DFT results

crystal	space group	functional	incompressibility [GPa]
PdCo$_2$NiSi$_8$	C2/m	GFN1-xTB (tight binding)	128